[r2SCAN] Sr8PtAu2 (C2/m): formation energy = -0.52 eV per atom
[r2SCAN] K2ZrI6O18 (R-3): gap slope with pressure = -69.6 meV/GPa, calculated gap slope with log volume = 1.87 eV, calculated least direct gap slope with log volume = 0.79 eV, hydrostatic bulk modulus = 26.9 GPa
[r2SCAN] Ni3Fe5 (Cmmm): bulk modulus = 180 GPa
[r2SCAN] SrNiPdGa2 (I-4m2): bulk modulus = 68 GPa
[r2SCAN + spin-orbit coupling] TaFeCoSn (F-43m): spin magnetisation = 0.41 T
[r2SCAN shifted to the HSE06 gap] MnCuTl2S4 (Fddd): refractive index at 589 nm (along a) = 2.52, refractive index at 589 nm (along b) = 2.91, refractive index at 589 nm (along c) = 3.07
[r2SCAN] CuIr5Ti6 (Immm): interband ε2 (3 eV) = 21, interband ε2 (5 eV) = 14
[r2SCAN] OsPaK2O6 (Fm-3m): formation energy = -2.43 eV per atom
[r2SCAN+rVV10] CdNaFrS2 (I-4m2): electrons per atom (filled shells, Cd 4d) = 10, band centre from the valence band top (filled shells, Cd 4d) = -7.60 eV, electrons per atom (filled shells, S 3p) = 5.3, band centre from the valence band top (filled shells, S 3p) = -1.14 eV
[r2SCAN+rVV10] C6H10Cl2Cu2N2O2 (C2/c): energy above hull = 223 meV/atom, cohesive energy = 4.34 eV/atom, density = 2.09 g/cm³
[r2SCAN] Zr2HfP (Cmcm): reflectance (450 nm) = 50 %, reflectance (550 nm) = 54 %, reflectance (633 nm) = 55 %, reflectance (650 nm) = 56 %
[r2SCAN] RhCo3Fe4 (P4/mmm): bulk modulus = 200 GPa